Computed values

1. reaction MoH2(EtCp)2(g) + 2 (CH3)3CNH2(g) → Mo(s) + 2 CH3CN(g) + 9 C2H4(g): ωB97M-V with measured sublimation enthalpies (remark: this method missed its lab check) ΔH(298 K) of reaction 7.38 eV